Formula  Space group  Functional  Bulk modulus [GPa]
Sn3GeSi2N8  Pm  SevenNet-l3i5 (machine-learned potential)  122
As<sub>5</sub>Ga<sub>4</sub>In  I-4, No. 82  GGA-PBEsol  66
NbSi<sub>4</sub>Ti  Amm2, No. 38  PET-OMAD-S (machine-learned potential)  144
C<sub>5</sub>Hf<sub>2</sub>TaW<sub>2</sub>  C2/m, No. 12  PET-OMat-S (machine-learned potential)  282
BiKRb<sub>2</sub>  F-43m, No. 216  LDA  14
N<sub>4</sub>Na<sub>2</sub>PSb  I-4, No. 82  LDA  96
Al2PAs  R-3m  GGA-PBE  91
GaInN<sub>8</sub>Sc<sub>6</sub>  Immm, No. 71  PET-OMat-S (machine-learned potential)  191
N<sub>4</sub>NbTa<sub>3</sub>  Pm, No. 6  GGA-PBE  219
O<sub>12</sub>PSb<sub>2</sub>Sr<sub>5</sub>  P-1, No. 2  SevenNet-0 (machine-learned potential)  108
N<sub>2</sub>TaV  Imm2, No. 44  MACE-MPA-0 (machine-learned potential)  315
As<sub>2</sub>O<sub>6</sub>Pb  P-31m, No. 162  r²SCAN  131
O<sub>4</sub>ScTa  I-4m2, No. 119  GGA-PBEsol  177
Sb4Se3Te3  C2/m  MACE-MPA-0 (machine-learned potential)  20
ZnCdSi2O6  Cm  MACE-MPA-0 (machine-learned potential)  171
BrClCu<sub>2</sub>  P-4m2, No. 115  r²SCAN  53
C<sub>2</sub>MoSi  P6<sub>3</sub>mc, No. 186  PET-OMAD-S (machine-learned potential)  211
Y9Sc2InN12  C2/m  PET-OMAD-S (machine-learned potential)  169
Ca3GeS  Imma  r²SCAN  41
As<sub>2</sub>In<sub>6</sub>NPSb<sub>2</sub>  Cm, No. 8  PET-MAD-S 1.6 (machine-learned potential)  57
SbScSe<sub>2</sub>Te  R3m, No. 160  PBE+D3(BJ)  43
AsClMgZn  P3m1, No. 156  PBE+D3(BJ)  30
AlInN<sub>6</sub>Sc<sub>4</sub>  Pm, No. 6  PET-OMat-S (machine-learned potential)  193
Br<sub>4</sub>Cd<sub>3</sub>F<sub>2</sub>  I4/mmm, No. 139  PET-MAD-S 1.6 (machine-learned potential)  31